First-principles data

Na2BeB2O5 (No. 15) | DFT-r2SCAN | calculated band gap: 5.62 eV